Crystal & Symmetry & Case & Theory & Result & measured \\
\hline
PdPtGe & P4/nmm, No. 129 & - & PBEsol & lattice parameter a 3.828 Å; unit-cell parameter c 6.375 Å; mass density 13.30 g cm⁻³; mean nearest-neighbor separation 2.437 Å; mean nearest-neighbour (NN) distance of germanium for a coordination number of 9 2.632 Å & - \\
Ti5Si3 & P63/mcm & Li substituting for Ti (15-fold site), 1 in 20 & r²SCAN & lattice parameter a 7.439 Å; unit-cell parameter c 5.146 Å; average distance from the dopant site to its 15 nearest neighbors 3.016 Å; change in cell volume per atom 0.341 % & - \\
hexagonal GeSb$_{4}$Te$_{7}$ & P-3m1, No. 164 & - & r2SCAN+rVV10 & lattice parameter a 4.267 Å; unit-cell parameter c 24.13 Å & a = 4.21, c = 23.65 Å (hexagonal) \\
laitakarite (Bi$_{4}$Se$_{3}$) & R-3m, No. 166 & Ag substitutional on Bi (6-fold site), 6.25% Ag & r2SCAN+D3(BJ) & lattice parameter a 4.209 Å; unit-cell parameter c 40.90 Å; average distance from the dopant site to its 6 nearest neighbors 2.955 Å; change in cell volume per atom -2.315 % & - \\
Pt3Ge2 & Cmcm & - & r²SCAN & lattice parameter a 3.479 Å; unit-cell parameter b 12.24 Å; unit-cell parameter c 7.600 Å & - \\
A-La$_{2}$O$_{3}$ & - & - & HSE06 & lattice parameter a 3.919 Å; unit-cell parameter c 6.139 Å; mass density 6.626 g cm⁻³; mean nearest-neighbor separation 2.430 Å; minimum interatomic distance 2.356 Å & a = 3.93, c = 6.11 Å (La2O3 type (D5_2)), density 6.51 g/cm³ (theoretical full density) \\
MgNiSi & P4/nmm, No. 129 & Al substitutional on Ni, 1 in 8 & r²SCAN & lattice parameter a 3.850 Å; unit-cell parameter c 6.119 Å; average distance from the dopant site to its 4 nearest neighbors 2.472 Å; change in cell volume per atom 1.562 % & - \\
RuCo$_{2}$PtSi$_{2}$ & P4mm, No. 99 & - & PBEsol & lattice parameter a 2.782 Å; unit-cell parameter c 9.121 Å; mass density 11.06 g cm⁻³; mean nearest-neighbor separation 2.411 Å; mean nearest-neighbour (NN) distance of platinum for a coordination number of 14 2.808 Å & - \\
CdSn$_{5}$Se$_{6}$ & C2/m, No. 12 & - & r²SCAN & lattice parameter a 7.331 Å; unit-cell parameter b 12.63 Å; unit-cell parameter c 7.354 Å; mass density 6.105 g cm⁻³; mean nearest-neighbor separation 2.900 Å; β angle of the conventional unit cell 109.5 deg & - \\
Mn$_{2}$Pd$_{5}$Cu & I4/mmm, No. 139 & Ni substitutional on Cu, 1 in 4 & r²SCAN & lattice parameter a 5.545 Å; unit-cell parameter c 7.505 Å; average distance from the dopant site to its 12 nearest neighbors 2.725 Å; change in cell volume per atom -0.175 % & - \\
AuSnAs & C2 & - & r²SCAN & lattice parameter a 7.836 Å; unit-cell parameter b 6.534 Å; unit-cell parameter c 6.646 Å; mass density 8.578 g cm⁻³; mean nearest-neighbor separation 2.554 Å; β angle of the conventional unit cell 117.3 deg & - \\
Co$_{7}$P$_{4}$ & P-6m2, No. 187 & - & PBEsol & lattice parameter a 6.500 Å; unit-cell parameter c 3.173 Å & - \\
1T-TiSe$_{2}$ & P-3m1, No. 164 & Re substitutional on Ti, 25% Re & rVV10 & lattice parameter a 3.502 Å; unit-cell parameter c 6.190 Å; average distance from the dopant site to its 6 nearest neighbors 2.573 Å; change in cell volume per atom -2.386 % & - \\
MnFe$_{3}$Ni$_{2}$ & P4mm, No. 99 & - & PBEsol & lattice parameter a 2.821 Å; unit-cell parameter c 8.538 Å & - \\
Cs$_{3}$Bi$_{2}$ & C2/c, No. 15 & Sn substitutional on Bi, 12.5% Sn & r²SCAN & lattice parameter a 10.23 Å; unit-cell parameter b 10.48 Å; unit-cell parameter c 10.31 Å; mean shortest interatomic distance from the doping site 2.762 Å; change in cell volume per atom 0.483 % & - \\
KSnBr$_{3}$ & Cmcm, No. 63 & - & r²SCAN & lattice parameter a 4.348 Å; unit-cell parameter b 14.23 Å; unit-cell parameter c 10.99 Å & - \\
Ni$_{2}$AuSn$_{2}$ & P3m1, No. 156 & - & r²SCAN & lattice parameter a 4.287 Å; unit-cell parameter c 5.310 Å; mass density 10.84 g cm⁻³; mean nearest-neighbor separation 2.578 Å; minimum interatomic distance 2.501 Å & - \\
Ti$_{5}$C$_{4}$N & R-3m, No. 166 & P substitutional on C (site 2 of 2), 1 in 16 & r²SCAN & lattice parameter a 3.071 Å; unit-cell parameter c 37.65 Å; average distance from the dopant site to its 6 nearest neighbors 2.298 Å; change in cell volume per atom 2.453 % & - \\
CdZn4Se2Te3 & Cm & - & r²SCAN & lattice parameter a 7.365 Å; unit-cell parameter b 4.253 Å; unit-cell parameter c 17.66 Å & - \\
wolframite InTaO$_{4}$ & - & Tl substitutional on In, 25% Tl & HSE06 & lattice parameter a 4.864 Å; unit-cell parameter b 5.827 Å; unit-cell parameter c 5.181 Å; average distance from the dopant site to its 6 nearest neighbors 2.232 Å; change in cell volume per atom 1.382 % & - \\
CaF2 & Fm-3m & Te substituting for Ca, 1 in 8 & r²SCAN & lattice parameter a 5.530 Å; average distance from the dopant site to its 8 nearest neighbors 2.539 Å; change in cell volume per atom 5.047 % & - \\
Zr$_{3}$Mo$_{3}$N$_{4}$ & R32, No. 155 & Hf substitutional on Zr, 1 in 12 & r²SCAN & lattice parameter a 5.296 Å; unit-cell parameter c 15.68 Å; average distance from the dopant site to its 4 nearest neighbors 2.248 Å; change in cell volume per atom -0.130 % & - \\
NaLi$_{2}$MoF$_{6}$ & R-3, No. 148 & - & HSE06 & lattice parameter a 5.318 Å; unit-cell parameter c 14.91 Å & - \\
VNbO$_{4}$ & Pmma, No. 51 & Hf substitutional on vanadium, 1 in 4 & r²SCAN & lattice parameter a 3.955 Å; unit-cell parameter b 6.274 Å; unit-cell parameter c 8.918 Å; average distance from the dopant site to its 5 nearest neighbors 2.008 Å; change in cell volume per atom 3.070 % & - \\
Sn$_{2}$GeS$_{2}$Se$_{4}$ & P3m1, No. 156 & Bi substitutional on Sn (next to 3 S and 3 Se), 1 in 8 & r2SCAN+D3(BJ) & lattice parameter a 3.714 Å; unit-cell parameter c 18.34 Å; average distance from the dopant site to its 6 nearest neighbors 2.748 Å; change in cell volume per atom 0.757 % & - \\
ZrTiMoCu & F-43m, No. 216 & Mg substitutional on Ti, 1 in 8 & r²SCAN & lattice parameter a 6.409 Å; average distance from the dopant site to its 8 nearest neighbors 2.834 Å; change in cell volume per atom 0.214 % & - \\
Ba$_{2}$Cu$_{3}$O$_{5}$ & C2/m, No. 12 & Cr substitutional on Cu (4-fold site), 1 in 15 & r²SCAN & lattice parameter a 5.496 Å; unit-cell parameter b 18.42 Å; unit-cell parameter c 3.789 Å; average distance from the dopant site to its 4 nearest neighbors 1.897 Å; change in cell volume per atom 0.707 % & - \\
La$_{3}$AlN & R-3m, No. 166 & O substitutional on N, 1 in 7 & r²SCAN & lattice parameter a 7.201 Å; unit-cell parameter c 8.813 Å; average distance from the dopant site to its 6 nearest neighbors 2.572 Å; change in cell volume per atom -0.516 % & - \\
MgZn$_{3}$Se$_{2}$Te$_{2}$ & Cm, No. 8 & P substitutional on Te (next to 2 Mg and 2 Zn), 8.33% P & r²SCAN & lattice parameter a 14.05 Å; unit-cell parameter b 4.163 Å; unit-cell parameter c 7.287 Å; average distance from the dopant site to its 4 nearest neighbors 2.376 Å; change in cell volume per atom -1.609 % & - \\
YZn$_{2}$Ga & P6$_{3}$/mmc, No. 194 & - & r²SCAN & lattice parameter a 4.298 Å; unit-cell parameter c 9.249 Å; mass density 6.496 g cm⁻³; mean nearest-neighbor separation 2.682 Å; minimum interatomic distance 2.608 Å & - \\
CsBeCl$_{3}$ & C2/m, No. 12 & - & HSE06 & lattice parameter a 11.63 Å; unit-cell parameter b 9.044 Å; unit-cell parameter c 5.737 Å; mass density 2.735 g cm⁻³; mean nearest-neighbor separation 2.323 Å; β angle of the conventional unit cell 92.02 deg & - \\
Hf$_{2}$CoAl$_{3}$ & P6$_{3}$/mmc, No. 194 & - & PBEsol & lattice parameter a 5.184 Å; unit-cell parameter c 8.142 Å & - \\